First-principles data

We ran optB88-vdW on hafnium disulfide (space group P-3m1) (1T polytype, in tension along [2-1-10], other stresses relaxed) (remark: the same calculation in r2SCAN+rVV10 missed its lab check; in r2SCAN+rVV10 an instability sets in before the peak) and found that its ideal tensile strength (first maximum of the true stress) is 18.6 GPa.